Simulation summary

crystal, symmetry, case, theory, remark, formation enthalpy [eV atom⁻¹]
V2RhGa, I4/mmm, -, DFT-HSE06, doubtful: it includes the strain energy of another functional's geometry, -0.58
ZrTi2Se6, C2/m, "sheet, 1 layer", vdW-DF3-opt1, doubtful: it includes the strain energy of another functional's geometry, -1.13
Si11Ge, C2, -, DFT (LDA), doubtful: it includes the strain energy of another functional's geometry, 0.14
HfZrAsP, R3m, -, PET-OMat-S (machine-learned potential), -, -1.22